- Al1 Hg1 Zr2 (P4/mmm, No. 123): SevenNet-l3i5 (machine-learned potential) lowest zone-center optical phonon frequency (negative if imaginary) 65.46 1/cm
- Co3 Mo1 Nb2 (R-3m, No. 166): HSE06 lowest zone-center optical phonon frequency (negative if imaginary) 82.14 1/cm
- F6 Mo1 P1 (R-3, No. 148): MACE-MPA-0 (machine-learned potential) (remark: doubtful: it relaxed to a cell whose proportions differ from the given one's by over 8%) lowest zone-center optical phonon frequency (negative if imaginary) 48.64 1/cm
- Ba7Bi3O2 (I4/mmm): SevenNet-l3i5 (machine-learned potential) lowest zone-center optical phonon frequency (negative if imaginary) 19.91 1/cm
- Co4 Fe1 Zn5 (P4/mmm, No. 123): SevenNet-l3i5 (machine-learned potential) (remark: doubtful: it relaxed to a cell whose proportions differ from the given one's by over 8%) lowest zone-center optical phonon frequency (negative if imaginary) 54.78 1/cm
- Cd1 Pb4 Se1 Te4 (Imm2, No. 44): PBEsol lowest zone-center optical phonon frequency (negative if imaginary) 19.94 1/cm
- Au3 Nb5 (P4/mmm, No. 123): PBEsol lowest zone-center optical phonon frequency (negative if imaginary) 41.40 1/cm
- Sc3GaN2 (P63/mmc): PET-OMat-S (machine-learned potential) lowest zone-center optical phonon frequency (negative if imaginary) 58.89 1/cm
- Rb2 S1 Sb2 Se3 (P1, No. 1): MACE-MPA-0 (machine-learned potential) lowest zone-center optical phonon frequency (negative if imaginary) 26.00 1/cm
- SnSi5N8 (I-4), on the lattice of GeSi5N8: PBEsol lowest zone-center optical phonon frequency (negative if imaginary) 126.8 1/cm, average electronic part of the relative permittivity 4.954, n∞ (orientational average) 2.226, signed birefringence (nε − nω) -0.003
- C₁₆H₁₂N₂O₈PtS₄ (P-1, No. 2), 8 GPa: HSE06+D3(BJ) lowest zone-center optical phonon frequency (negative if imaginary) 80.68 1/cm
- Hf6GeSi (Pm-3): PBEsol lowest zone-center optical phonon frequency (negative if imaginary) 72.30 1/cm
- Ge2 Hf3 N8 Si1 (R3m, No. 160): SevenNet-0 (machine-learned potential) lowest zone-center optical phonon frequency (negative if imaginary) 48.63 1/cm
- Hg2 K1 P1 Se4 (I222, No. 23): PBEsol lowest zone-center optical phonon frequency (negative if imaginary) -31.01 1/cm
- LuSc3O6 (R-3): MACE-MPA-0 (machine-learned potential) lowest zone-center optical phonon frequency (negative if imaginary) 112.6 1/cm
- Co2 Cr1 (Cmcm, No. 63): PET-OMat-S (machine-learned potential) lowest zone-center optical phonon frequency (negative if imaginary) 129.4 1/cm
- PSeCl (P21/m): r²SCAN+D3(BJ) (remark: doubtful: it relaxed to a cell whose proportions differ from the given one's by over 8%) lowest zone-center optical phonon frequency (negative if imaginary) -148.5 1/cm, onset of the high-absorption region (α ≥ 10/μm) 2.181 eV, reflectivity R(λ = 589 nm) 34.23 %, real refractive index (589 nm) 3.778, optical extinction coefficient at a wavelength of 589 nm 0.382, real refractive index (193 nm) 1.460
- Bi1 K4 Na2 P1 (P-6m2, No. 187): r2SCAN lowest zone-center optical phonon frequency (negative if imaginary) 47.04 1/cm
- C₄H₉Cl₂F₃O₃PTeSb (P2₁/c, No. 14): r²SCAN+D3(BJ) lowest zone-center optical phonon frequency (negative if imaginary) 31.45 1/cm
- Ag1 Au1 Br6 Li8 (Immm, No. 71): PET-OMAD-S (machine-learned potential) lowest zone-center optical phonon frequency (negative if imaginary) -51.72 1/cm
- Ni8Li3ZnGe4 (I4/mmm): MACE-MPA-0 (machine-learned potential) lowest zone-center optical phonon frequency (negative if imaginary) 49.79 1/cm
- Cd6 Te7 Zn1 (R3m, No. 160): MACE-MPA-0 (machine-learned potential) lowest zone-center optical phonon frequency (negative if imaginary) 15.64 1/cm
- Hf1 Si1 Ti1 (P4/nmm, No. 129): HISS lowest zone-center optical phonon frequency (negative if imaginary) 65.89 1/cm
- Ag2 C3 S3 (P-1, No. 2): PET-OMAD-S (machine-learned potential) lowest zone-center optical phonon frequency (negative if imaginary) 32.86 1/cm